Calculated properties

AlGa2AsO7 in Cm by PBEsol -> harmonic mean of the directional hole effective masses 4.217 mₑ, isotropic shear modulus μ (Hill approximation) 55.87 GPa, VRH-averaged elastic modulus E 149.5 GPa, Poisson's ratio ν_H in the Hill approximation 0.338, longitudinal wave velocity of the polycrystalline aggregate 6.947 km s⁻¹
Cs2MgI3Br in #71 by r²SCAN -> low-frequency dielectric constant 8.0
In2SeS in #160 by PBEsol+D3 -> theoretical E_g 0.42 eV
Ge4S2SeTe in #99 by HSE06 -> electron effective mass m* 0.22 mₑ
ZnTe in P6422 by SOGGA -> ΔH_f -0.24 eV atom⁻¹; vs experiment: ZnTe (zincblende, F-43m): formation enthalpy -119.2 kJ/mol (298 K)
BaOBr in C2/m by mBEEF (remark: doubtful) -> harmonic mean of the directional hole effective masses 6.873 mₑ
CdZn4Se4Te in Imm2, at 1 GPa by Stillinger-Weber (force field) -> wavenumber of the lowest-lying optical phonon at the Brillouin zone centre (negative if imaginary) 49.24 cm^-1
digallium pentatelluride in #87 by HSE06 -> mean atomic volume 32.6 A^3/atom
GeN2 in #205, lattice parameters set to SiN2 values by LDA -> wavenumber of the lowest-lying optical phonon at the Brillouin zone centre (negative if imaginary) 248.6 cm^-1
TiPt4Al in Cmmm, on the lattice of TiCu4Al by MACE-MPA-0 (machine-learned potential) (remark: without LO-TO splitting) -> highest phonon wavenumber at q = 0 (without LO–TO splitting) 387 cm^-1
Pb4SnSe2Te3 in R3m, -1.5% biaxial strain in the (0001) plane by r²SCAN -> mean atomic volume 31.6 A^3/atom
Sr3SiO in #74 by PBEsol -> isotropic shear modulus μ (Hill approximation) 23.03 GPa, VRH-averaged elastic modulus E 60.08 GPa, Poisson's ratio ν_H in the Hill approximation 0.304, longitudinal wave velocity of the polycrystalline aggregate 4.465 km s⁻¹, transverse elastic wave velocity in the polycrystal 2.368 km s⁻¹, elastic Debye temperature θ_D 270.1 K